DFT-PBEsol gives Ca_{C} in 4H-silicon carbide in P63mc, #186 (4H, hexagonal C site, q=+3, 1 unpaired e⁻, Ca displaced from the lattice site) (remark: rough, as its electronic state depends on the k-points) a distance r(Ca–Si) to the 3rd nearest of the Si atoms adjacent to Ca or to its site before relaxation of 2.65 Å, a longitudinal spring constant between calcium and its 3rd nearest silicon atom among the neighbors of its relaxed and initial positions of 6.9 eV/Å², a calcium–silicon separation for the 4th closest Si in the combined coordination environment of Ca and its unrelaxed site of 2.77 Å and a longitudinal spring constant between calcium and its 4th nearest silicon atom among the neighbors of its relaxed and initial positions of 5.3 eV/Å².

hybrid DFT (HSE06) gives interstitial Cl in amorphous In-Ga oxide (In:Ga = 1:5) (mean over 3 sites with 1 In + 1 Ga around the defect's anion) (remark: a learned potential made the glass; not checked against measurements; a lower hop is often missed; one hop doesn't show how mobile it is) a lowest barrier to a single site-to-site hop of Cl, q = -1 of 1.05 eV.

DFT (r2SCAN) predicts that an O atom (bonded to 4 In; 3.19 Å from the defect) at an O vacancy holding one H (charge +1; as H on metal; the missing O was bonded to 4 In; nearest metals In at 2.0 Å, In at 2.1 Å, In at 2.2 Å, In at 2.9 Å and In at 3.5 Å) in amorphous In2O3 (remark: not checked against measurements; a learned potential made the glass; without the cell's charged background, about 0.2 eV higher per unit of positive charge; with the core hole its sign may differ) has an initial-state O 1s core-level shift (CLS) from the mean O binding energy in the defect-free film of -0.16 eV and an initial-state O 1s core-level binding energy shift relative to the same atom in the defect-free structure of -0.02 eV.

DFT (r2SCAN) predicts that an O atom (bonded to 3 In; to 4 In without the defect; 2.21 Å from the defect) at an O vacancy (charge +2; the missing O was bonded to 1 In, 1 Ga and 1 Zn; nearest metals In at 2.1 Å, Ga at 2.1 Å, Zn at 2.4 Å, In at 3.2 Å and Ga at 3.3 Å) in amorphous In-Ga-Zn oxide (In:Ga:Zn = 3:1:1) (remark: not checked against measurements; a learned potential made the glass; without the cell's charged background, about 0.2 eV higher per unit of positive charge; with the core hole its sign may differ) has an initial-state O 1s core-level shift (CLS) from the mean O binding energy in the defect-free film of 0.05 eV and an initial-state O 1s core-level binding energy shift relative to the same atom in the defect-free structure of 0.04 eV.

r2SCAN molecular dynamics gives one impact of a neutral 25 eV Ne atom on H/Si(100)-(2×1) (two H per dimer, one on each atom) (perpendicular incidence, path 1.92 Å from one Si lying 1.2 Å below the top and 0.14 Å from a second Si lying 2.5 Å below the top, slab temperature 0 K, depths referenced to the highest host atom, positive downward) (remark: one trajectory, not a mean) a kinetic energy of the target slab 0.8 fs into the simulation of 0.00 eV, a kinetic energy of the target slab 5 fs into the simulation of 0.00 eV, a kinetic energy of the target slab 9.2 fs into the simulation of 0.00 eV, a kinetic energy of the target slab 13.5 fs into the simulation of 0.00 eV, a kinetic energy of the target slab 17.8 fs into the simulation of 0.03 eV and a kinetic energy of the target slab 22.4 fs into the simulation of 0.38 eV.

ωB97M-V with measured sublimation enthalpies gives the reaction 1/2 [Cu(Me-amd)]2(g) → Cu(s) + 1/2 HMe-amd(g) + 1/2 CH3NC(CH3)NCH2(g) (HMe-amd: N,N'-dimethylacetamidine, Me-amd: N,N'-dimethylacetamidinate) (remark: this method missed its lab check) a reaction enthalpy ΔH at T = 298 K of 0.08 eV.

RPBE on r2SCAN geometries predicts that Zn_Ru in a-Ru80P20 (mean of the per-site values) (remark: not checked against measurements; a learned potential made the glass) has a substitution energy with bulk Zn and bulk Ru as reference states of -0.11 eV.

r2SCAN+rVV10 gives Sr-doped rocksalt Zn0.67Mg0.33O with 4.17% of the cation sites substituted (fully relaxed, single Zn30Mg16Sr2O48 SQS) (remark: this method missed its lab check) an energy difference from the wurtzite phase, E − E_wurtzite of 34.2 meV per formula unit.

r2SCAN molecular dynamics predicts that one impact of a neutral 25 eV H atom on SiO2 (amorphous, 1.4 free OH/nm²) (perpendicular impact, aimed 0.34 Å laterally from an O atom lying 0.6 Å beneath the top and 1.46 Å from a Si atom 1.2 Å beneath the top, 0 K slab) (remark: the slab is thin for this impact; one trajectory, not a mean; a learned potential made the glass) has an end-of-run kinetic energy of the non-escaping atoms at t = 108 fs of 2.21 eV, a ΔE_pot(t_end = 108 fs) of 1.97 eV and an E_diss (damping into the surrounding solid, end of the 108 fs run) of 0.54 eV.

r2SCAN+rVV10//rev-vdW-DF2 predicts that the reaction Ni(acac)2* → Ni(acac)* + acac* on Ni/Si-terminated NiSi(111) precovered with 2.6 Si per nm² (1.54 nm² cell, acac: acetylacetonate) (remark: the same calculation in rev-vdW-DF2 missed its lab check on clean surfaces' barriers; DFT didn't follow the whole path) has an activation energy from the adsorbed reactant of 0.09 eV and an apparent activation energy relative to the gas-phase reactant of -2.28 eV.

collision-limit rate theory on ωB97M-V//ωB97X-D3(BJ) predicts that the gas-phase ligand exchange Ni(tmeda)Cl2 + Al(CH3)3 → Ni(tmeda)(CH3)Cl + Al(CH3)2Cl (tmeda: tetramethylethylenediamine) (remark: not checked against measurements; no saddle was found, and the real rate may be far lower; a ground state's spin is unsure) has an upper-bound log₁₀[k∞(100 °C)/(cm³ molec⁻¹ s⁻¹)] of -12.7, an upper-bound log₁₀[k∞(200 °C)/(cm³ molec⁻¹ s⁻¹)] of -11.8, an upper-bound log₁₀[k∞(300 °C)/(cm³ molec⁻¹ s⁻¹)] of -11.2 and an upper-bound log₁₀[k∞(400 °C)/(cm³ molec⁻¹ s⁻¹)] of -10.8.

r2SCAN+rVV10 predicts that the band of the Si-H stretch of SiH bonded to Ge and two Si (mixed with the Si-H stretch of SiH bonded to two Ge and Si; Si-H stretch of SiH bonded to three Ge; one mode per cell) on Si0.5Ge0.5(100)-(2×1), with one H on each dimer atom (1.2 nm² cell) (remark: one random arrangement of the alloy) has a mean bond distance of the stretching bonds of 1.492 Å, a k∥ (Cartesian, interatomic, along the bond) of 16.1 eV/Å² and a portion of the band attributable to the stated motion of 62 %.

r2SCAN on HSE06 geometries gives interstitial Ru in alpha-Al2O3 in R-3c (charge +1, spin 1/2, about Ci symmetry, nucleus: Al with 6 O at 1.84 to 1.97 Å, 3.67 Å from the atom with the most spin, mean of 2 alike) (remark: the sign means little, as η is near 1) a ²⁷Al CQ of -2.32 MHz.

HSE06 on r2SCAN geometries gives an O atom (bonded to 2 Ga and 1 Zn at 1.82 to 1.89 Å) in amorphous oxide of Ga and Zn in the atomic ratio 5:1 (defect-free, melt-quenched sample 5) (remark: such values missed their lab check; a learned potential made the glass) a ¹⁷O C_Q of 5.44 MHz.

DD-PBE0 on HSE06 geometries predicts that Sc on Ga's site next to a vacancy of Ga in wurtzite GaN in P63mc (charge 0, spin 3/2, about Cs symmetry, nucleus: Ga with 4 N at 1.92 to 1.94 Å, 3.9 Å from the atom with the most spin, mean of 2 alike) has a nuclear quadrupole coupling constant (NQCC) of gallium-69 of 11.7 MHz and a net spin within the atom's Voronoi cell of -0.005 electrons.

hybrid DFT (HSE06) predicts that the (N_{O}–Al_{Hf}) defect complex in polar orthorhombic hafnium dioxide in Pca21, #29 (charge -1, spin 1/2, on the O site with 3 Hf at a mean 2.10 Å, about C1 symmetry, nucleus: O with 3 Hf at 2.04 to 2.14 Å, 2.88 Å from the atom with the most spin) (remark: the electron may be partly the host's own) has a principal component of A(¹⁷O) with the smallest absolute value of -4.51 MHz, an oxygen-17 hyperfine interaction tensor eigenvalue with the middle absolute value of -4.58 MHz, a ¹⁷O principal hyperfine coupling constant (largest in magnitude) of -14.2 MHz and a core spin-polarisation contribution to A_iso(¹⁷O) of 2.41 MHz.

DFT-PBEsol predicts that a single Au adatom on Ru(10-10) (remark: the same calculation in r2SCAN+rVV10 missed its lab check on barriers) has a hopping diffusion barrier E_hop along the lowest-barrier direction of 0.243 eV and a hopping barrier in the direction with the second-lowest diffusion barrier of 0.673 eV.

transition-state theory on PBEsol predicts that a single Hf adatom at a B step (with a triangular microfacet) of Rh(111) (remark: the same calculation in r2SCAN+rVV10 missed its lab check on barriers; the prefactor is assumed, and may be tenfold off) has an exchange rate per path for step descent at 25 °C of 4.9e+06 s⁻¹, an exchange rate per path for step descent at 100 °C of 6.4e+07 s⁻¹, an exchange rate per path for step descent at 250 °C of 1.2e+09 s⁻¹ and an exchange rate per path for step descent at 400 °C of 6.1e+09 s⁻¹.

PBEsol on r2SCAN+rVV10 geometries gives a freestanding ZrO2 membrane with (010) faces and 6 cation layers, derived from the centrosymmetric Pbcn polymorph (Miller indices referred to a 5.0 × 5.6 × 5.2 Å cell, 2 H2O adsorbed per 26 Å² surface cell on each side) (remark: not checked against measurements; the Pbcn crystal isn't quite a minimum; it may have no barrier to the lower form; only metastable) a ΔE vs. bulk m-phase (P21/c) and free H2O at 0 K of 121.0 meV per cation.

DFT (r2SCAN) gives zirconium mononitride in Fm-3m, #225 ([110] compression with full transverse and shear relaxation) an interatomic distance of the most elongated Zr-N neighbor pair at 0% strain in compression of 2.293 Å, an interatomic distance of the most elongated Zr-N neighbor pair at 0.8% strain in compression of 2.295 Å, an interatomic distance of the most elongated Zr-N neighbor pair at 2% strain in compression of 2.299 Å, an interatomic distance of the most elongated Zr-N neighbor pair at 4% strain in compression of 2.304 Å, an interatomic distance of the most elongated Zr-N neighbor pair at 6% strain in compression of 2.308 Å and an interatomic distance of the most elongated Zr-N neighbor pair at 8% strain in compression of 2.309 Å.

PBEsol ΔSCF on r2SCAN+rVV10 geometries predicts that a C atom (in C5H7O2; bonded to 3 H and C; one of 2 alike) of reacted acetylacetone (enol) (split into C5H7O2 (on Zn) and H (on O)) on bare w-ZnO(10-10) (adsorbed at an areal density of 0.75/nm²) (remark: other products may be lower) has a C 1s core ionization energy (relative to the vacuum level of the surface with no adsorbate, calibrated using one experimental peak) of 290.18 eV.

optB88-vdW//rev-vdW-DF2 gives decomposition of AlH2(CH3O)* to AlH2* + CH3O* on D0₂₃-structured (I4/mmm) ZrAl3(110) with Al termination (remark: the same calculation in rev-vdW-DF2 missed its lab check) an activation energy from the adsorbed reactant of 0.73 eV and an apparent activation energy relative to the gas-phase reactant of -1.75 eV.

hybrid DFT (HSE06) gives Zr on Mg's site in MgO in Fm-3m (charge 0, spin 1, about D4h symmetry, nucleus: O with 5 Mg at 2.02 to 2.14 Å and 1 Zr at 2.21 Å, 2.21 Å from the atom with the most spin, mean of 4 alike) a principal component of A(¹⁷O) with the smallest absolute value of 3.58 MHz, an oxygen-17 hyperfine interaction tensor eigenvalue with the middle absolute value of 4.07 MHz, a ¹⁷O principal hyperfine coupling constant (largest in magnitude) of -6.36 MHz and a core spin-polarisation contribution to A_iso(¹⁷O) of 1.60 MHz.

r2SCAN molecular dynamics gives the recoil ejection of AlBr2 from the surface of initially clean Al(111) surface with Br at a coverage of 7.3 × 10¹⁴ cm⁻² (3.434 eV center-of-mass recoil of AlBr2 along the outward normal, with its Al atom 1.27 Å below the highest atom and 2 Al-Br bonds to the substrate, cell area 0.83 nm², T = 0 K, one trajectory) a potential energy gained by the system at time 31.23 fs of 0.57 eV, a potential energy gained by the system at time 62.4 fs of 1.18 eV and a potential energy gained by the system at time 113.05 fs of 1.77 eV.